When N2 adsorbed on the bare (110) facet of W (coverage 0.88 per nm², intact) is calculated with r2SCAN+rVV10, the d_min(N_ads-W_surf) is 2.06 angstrom and the largest Δd(N-N) on adsorption is 0.242 angstrom.